Calculated properties

## tetragonal SnCdLi2S4 (space group No. 121), (001) biaxial strain, ε = -1.5%
RS-DDH results
calculated band gap: 3.50 eV
measured: unstrained SnCdLi2S4 (Pmn21): optical gap = 3.26 eV (diffuse-reflectance spectroscopy)